## VCu in Pmma, using the VPt cell parameters
HSE results
density of electronic states g(E) within roughly 0.2 eV on either side of the Fermi level: 0.683 states/eV per atom
average band velocity magnitude at E$_{F}$: 3.328 10⁵ m/s

## In$_{2}$AlSbAs$_{2}$ in P3m1
HSE results
remark: doubtful: it includes the strain energy of another functional's geometry
formation energy per atom: -0.34 eV per atom